Simulation summary

According to r2SCAN meta-GGA, AgCuP₂S₆ in C2/c, no. 15 has a me* (2° from [001]) of 1.0 m_e, an effective electron mass at 2° to the a* axis of 2.0 m_e and an electron m* (∥ b) of 2.8 m_e.